DFT results

NH$_3$ adsorbed on the Co/Si-terminated CoSi$_2$(110) surface was studied in detailed balance with unit sticking on optB88-vdW//rev-vdW-DF2 (remark: the same calculation in rev-vdW-DF2 missed its lab check on binding energies), where its log10 of the desorption rate constant in s⁻¹ (200 °C) equals 5.3, its log10 of the desorption rate constant in s⁻¹ (300 °C) equals 7.0 and its log10 of the desorption rate constant in s⁻¹ (400 °C) equals 8.2.
Cleavage along a (0001) plane doped with Fe at Co sites in Co (P6$_3$/mmc, No. 194) (iron sheet concentration 4.78/nm², equivalent to 1 in every 4 primitive planar cells, neutral supercell, split at an interlayer distance of 1.98 Å) was studied in PBEsol (remark: not checked against measurements), where its change in the rigid work of separation per Fe atom (from the pure crystal's) equals -0.05 eV, its peak traction (in rigid separation) equals 36.0 GPa and its relative change in the peak traction (from the pure crystal's) equals -0.8 %.